DFT results

crystal & symmetry & system & functional & result \\
\hline
Ca3Mg2In2 & Immm & (010) surface, 10.0 Å film & BLYP & WF 2.36 eV \\
Mn$_3$Fe$_3$PtCo & P4mm, No. 99 & - & PBEsol+DMFT & largest local d moment surviving at long times in the paramagnet 3.509 μB; largest instantaneous d-shell magnetic moment 3.683 μB \\